formula; symmetry; method; ΔH_mix relative to InP (F-43m) and GaP (F-43m) [meV/atom]
ordered In0.75Ga0.25P; P-43m, no. 215; DFT (PBE); 16.62